Computed values

orthorhombic titanium disilicide (TiSi2) (space group #70), Ti on the Si site (Ti_Si), axes labelled so that c > b > a / LAK + defect scattering theory (remark: not checked against measurements) / direction-averaged residual resistivity per atomic percent in the dilute limit 25.6 μΩ cm per at.%
(101) face of alpha-cristobalite SiO2 carrying 4.9 hydroxyls per square nanometre as single silanols, Cl atom (in AlCl3HHfO2; bonded to Hf; accepting 2 H bonds from O) of the adsorbed product of the step Al-O-H* + HfCl4 → Al-O-HfCl3* + HCl (earlier: AlMe3 monomer binds at O-H and loses Me as CH4, then H2O replaces the grafted group's Me with OH, releasing CH4 (twice)), surface coverage 0.61 nm⁻² / HSE06 ΔSCF on r2SCAN+rVV10 geometries (remark: not checked against measurements; the product may have lower forms) / Cl 2p3/2 binding energy minus that of Cl bonded to Hf in gaseous HfCl4 -1.22 eV